| Crystal | Space group | Case | Theory | Remark | Result |
|---|---|---|---|---|---|
| Cs2AgGeBr5Cl | I4mm | on the lattice of Cs2AgPbBr5Cl | LDA | - | DOS within ~0.2 eV of EF 0.139 states/eV per atom |
| CSe2 | Pa-3 | at 1.5 GPa | evGW0@PBEsol | - | theoretical VBM–CBM gap 3.9 eV |
| WFe3Ni4 intermetallic | I4/mmm | - | PBEsol | - | DOS within ~0.2 eV of EF 0.966 states/eV per atom; spin polarization near the Fermi level -26.03 %; max. atomic spin moment ms 2.531 μB |
| CaBi2SiO6 | R3 | - | SevenNet-l3i5 (machine-learned potential) | without LO-TO splitting | highest-frequency Γ mode without LO–TO splitting 680 1/cm |
| Hf2CoPd3Ge3 | Amm2 | - | PBEsol+DMFT | - | largest long-lived d-shell local moment in the paramagnetic state 0.258 μB; largest instantaneous d-shell magnetic moment 1.435 μB; quasiparticle mass enhancement 1.140 |
| Ge3Cl2Br4 | P-3m1 | +2.4% isotropic strain within the (0001) plane | r²SCAN+rVV10 | - | cell length a 4.048 Å; length of lattice vector c 18.06 Å; density 3.942 g/cc; mean nearest-neighbour (NN) spacing 2.771 Å; minimum first-shell distance around Ge 2.705 Å; longest Ge bond length in the first coordination shell 2.826 Å |
| Mg3Zn3Se4Te2 | P3m1 | - | AM05 | - | formation energy -0.7 eV per atom |
| InSnCu2 | P-6m2 | - | BEEF-vdW | - | DOS within ~0.4 eV of EF 0.342 states/eV per atom |